Simulation summary

1. Rh [Fm-3m], free-standing 1.1 nm thick (111) film, 5 atomic layers, with 8 N atoms/nm² adsorbed in an ordered layer on the top face, 300 K, current along [1-21]: PBEsol on rescaled r²SCAN geometries (remark: not checked against measurements; functionals differ widely on its moments) ballistic conductance per width (Fermi level shifted by -0.2 eV) 22.0 G₀/nm, ballistic conductance per width (Fermi level shifted by -0.1 eV) 23.5 G₀/nm, ballistic conductance per width (Fermi level shifted by +0.1 eV) 21.1 G₀/nm, ballistic conductance per width (Fermi level shifted by +0.2 eV) 20.7 G₀/nm
2. hybrid organosilica glass (SiCOH) with CH₂ substituted for one in four bridging oxygens (simulation cell Si₃₂C₁₆O₄₈H₃₂), reaction Si-C + H2 → Si-H + H-C of one molecule with one Si-C bond, scission of a representative 1.88 Å bond, with 2 O and 2 C around the attacked silicon and 2 H and 2 Si around the leaving carbon, whose other bonds lie 107°, 108° and 118° from it: rev-vdW-DF2 on r²SCAN+rVV10 geometries (remark: barely checked against measurements; the glass is a bond-switching model; other bonds change too; probably about 0.2 eV too low, to judge by coupled cluster on molecules) transition-state energy (relative to the free gas and the empty glass) 2.93 eV, activation barrier (from the molecule's lowest state beside the bond) 3.03 eV
3. Os₂Al₃-type Ru₂Al₃(110) with one O adatom per surface cell, surface cell area 155 Å²: PBEsol + Boltzmann transport (remark: the same calculation in r2SCAN missed its lab check on pure metals) diffuseness 1 - p of electron scattering (share of drift momentum lost, 0 if specular) 0.711, added resistivity times thickness per surface of a thick film (averaged over current directions) 35.19 μΩ cm nm, added resistivity times thickness per surface of a thick film (current along [1-10]) 24.14 μΩ cm nm, added resistivity times thickness per surface of a thick film (current along [001]) 46.24 μΩ cm nm, diffuse-scattering cross-section per defect 49.5 Å², rise in resistivity times thickness over the clean surface's, scaled to one defect per nm² 24.49 μΩ cm nm
4. Si-I, Fe interstitial, q = +1, S = 3/2, without phonon–carrier scattering, n_def = 1×10²⁰ cm⁻³: HSE06 (partly with r²SCAN force constants) + T-matrix and Boltzmann transport (remark: the same calculation in r2SCAN missed its lab check on dopants that give free carriers; leaves out scattering by the defect's spin or reorientation; rough, as its electronic state depends on the k-points) lattice thermal conductivity at 200 K 125 W/(m K), lattice thermal conductivity at 400 K 65.7 W/(m K), lattice thermal conductivity at 600 K 46.1 W/(m K)
5. amorphous InGaZnO4 (cooled at 270 K/ps), O atom (of a hydroxyl; neighbours Zn at 1.97 Å (which has 5 O), In at 2.13 Å (6 O); H at 0.984 Å; 0.98 Å from the defect) at interstitial H (charge +1; as a hydroxyl; nearest metals Zn at 2.3 Å, In at 2.6 Å, Ga at 2.6 Å, Zn at 2.7 Å and In at 3.0 Å): r²SCAN with half a core hole (remark: such values missed their lab check; a learned potential made the glass) shift of the onset of the O K-edge absorption (relative to the same atom without the defect) 1.48 eV, shift of the centroid of the O K-edge absorption (relative to the same atom without the defect) 1.48 eV
6. clean Ir(111) surface, Mo atom (bonded to O and 4 Cl, and to 2 Ir of the surface) of intact adsorbed MoOCl4, at a coverage of 0.98/nm²: RPBE ΔSCF on r²SCAN+rVV10 geometries (remark: not checked against measurements; partly dissociated, with a bond stretched by over 18%; at best metastable, as a reacted form is lower; less sure for a transition metal in a compound) core-level Mo 3d5/2 binding-energy shift (relative to Mo bonded to O and 4 Cl in gaseous MoOCl4, after adding the adsorbate-free surface's work function) -4.98 eV
7. MoOF₄* + BH₂* → MoOF₃* + BH₂F* on Mo(110): harmonic transition-state theory on RPBE//rev-vdW-DF2 log10 of the forward rate constant in s⁻¹ (200 °C, per site at unit coverages) 4.4, log10 of the forward rate constant in s⁻¹ (300 °C, per site at unit coverages) 5.9, log10 of the forward rate constant in s⁻¹ (400 °C, per site at unit coverages) 6.9, log10 of the backward rate constant in s⁻¹ (300 °C, per site at unit coverages) 0.8
8. conversion of adsorbed NH₃ and adsorbed iodine into adsorbed NH₂ and adsorbed HI on Ni(111): rev-vdW-DF2 (remark: not checked against measurements) reaction energy (each species adsorbed separately) 2.02 eV
9. gaseous Nb(SH)3⁺, doublet, cation of: tris(sulfanyl)niobium: ωB97X-D3(BJ) Hirshfeld charge on the Nb atom 0.77 e, Hirshfeld charge on each sulfanyl ligand 0.07 e, Hirshfeld spin population on the Nb atom 0.96, lowest Hirshfeld spin population on one sulfanyl ligand -0.01, highest Hirshfeld spin population on one sulfanyl ligand 0.05
10. NiSi [Pnma], Ru on the Ni site, chemical potentials bounded by the elemental phases or spontaneous vacancy formation, competing compounds not considered: PBEsol on r²SCAN geometries (remark: not checked against measurements) solution energy (Ni-rich, Ru from bulk Ru) 0.06 eV, solution energy (Si-rich, Ru from bulk Ru) -1.13 eV
11. Ta(N(CH3)2)5 adsorbed on N-terminated ε-TaN(10-11): r²SCAN+rVV10//rev-vdW-DF2 (remark: the same calculation in rev-vdW-DF2 missed its lab check on binding energies; some starts fell apart, so it may be short-lived) harmonic free energy of adsorption at 10 Pa (200 °C) -1.27 eV, harmonic free energy of adsorption at 10 Pa (300 °C) -0.88 eV, harmonic free energy of adsorption at 10 Pa (400 °C) -0.49 eV
12. AlBrI_ads → AlBr_ads + I_ads on aluminum-terminated Al₃Ta(110): rev-vdW-DF2 (remark: this method missed its lab check) activation barrier from the adsorbed reactant 0.59 eV
13. one HF molecule on free-standing graphene with a divacancy whose 4 rim atoms are replaced by O: r²SCAN+rVV10 zero-point correction to the energy relative to the free gas (at the transition state for passing through) 0.125 eV
14. (101) facet of SiO₂ (α-cristobalite) terminated by NH₂ at an areal density of 4.9 nm⁻², band of the antisymmetric N-H stretch of weakly hydrogen-bonded NH2 bonded to Si (one mode per cell) at the reacting site before the step N-H* + SiMe3(NMe2) → N-SiMe3* + HNMe2, slab model with a cell area of 1.6 nm²: GGA-PBEsol (remark: one of several forms of this termination) mean length of the stretching bonds 1.021 Å
15. Al adatom on porous free-standing graphene lacking one six-atom ring, the 6 dangling-bond edge atoms each capped by one H: r²SCAN+rVV10 (remark: not checked against measurements) barrier to pass through the sheet from where it lands 1.54 eV
16. the reaction MoNF* + H* → MoN* + HF* on Mo/N-terminated β-Mo2N(001): rev-vdW-DF2 (remark: this method puts whole depositions too far uphill) reaction energy (each species adsorbed separately) 2.15 eV
17. the gas-phase dissociative ionization e⁻ + Hf(NMe2)3(OiPr) → Hf(NMe2)3 + OiPr⁺ (rearranged) + 2 e⁻: r²SCAN-D4//ωB97X-D3(BJ) (remark: not checked against measurements) thermochemical threshold energy at 0 K 10.83 eV
18. amorphous Ta₂O₅ surface bearing 4.7 OH groups per nm², reaction O-H* + MoO2Cl2 → O-MoOCl2(OH)*, 1.27 nm² periodic slab model: ωB97M-V//r²SCAN+rVV10 (remark: r2SCAN+rVV10 missed its lab check on barriers; a lower path may exist; a proton moves first, over the path's highest saddle; one patch of a glass that a learned potential made; the slab has a lower form) transition-state energy of a proton's move on adsorption (relative to the separated reactants) -0.92 eV
19. unsupported (100) nanosheet comprising 5 cationic layers of orthorhombic Pbcn-ZrO₂, Miller indices referred to a 5.0 × 5.6 × 5.2 Å cell, clean surface: r²SCAN on r²SCAN+rVV10 geometries (remark: not checked against measurements) energy of the crystal that it was cut from relative to the bulk monoclinic (P21/c) phase 125.9 meV per cation
20. gas-phase reaction CH3CH(CH3)NCHCH3 → CH3CHCH3 + CH3CHN: a collision-limit estimate on CCSD(T)//PBE0-D3(BJ) with Lindemann falloff (remark: not checked against measurements) log10 of an upper bound on the rate constant in s⁻¹ (300 °C, in 100 Pa of N2) -8.2
21. one Y atom on substrate-free monolayer 1H-WS₂ with one vacant W site, relaxed adsorbed position, 80 atoms per periodic cell of the sheet: r²SCAN+rVV10 highest filled level relative to the vacuum (on the atom's side) -4.43 eV, lowest empty level relative to the vacuum (on the atom's side) -4.09 eV
22. hydroxylated monoclinic HfO2(-111), with 2.3 terminal OH and 2.3 bridging OH per nm², C atom (bonded to H and 2 C) of intact adsorbed hexafluoroacetylacetone (enol), coverage 0.76 per nm²: HSE06 ΔSCF on r²SCAN+rVV10 geometries (remark: not checked against measurements; at best metastable, as a reacted form is lower; a bond of the surface opens) core-level C 1s binding-energy shift (relative to C bonded to H and 2 C in gaseous Hhfac) -2.11 eV
23. isolated Kr⁰–Tc⁰ atom pair, lowest-energy electronic solution found, vs. two non-interacting atoms: scalar-relativistic LDA (remark: not checked against measurements) interaction energy (1.3 Å apart) 51.04 eV, interaction energy (1.4 Å apart) 33.46 eV, interaction energy (1.5 Å apart) 21.83 eV, interaction energy (1.6 Å apart) 14.18 eV, interaction energy (1.8 Å apart) 5.848 eV, interaction energy (2 Å apart) 2.238 eV
24. Si migration along the Σ5 (210)[001] symmetric tilt grain boundary in fcc Cu: GGA-PBEsol (remark: the same calculation in r2SCAN missed its lab check) segregation energy from its most stable site in bulk Cu (negative if bound) -0.38 eV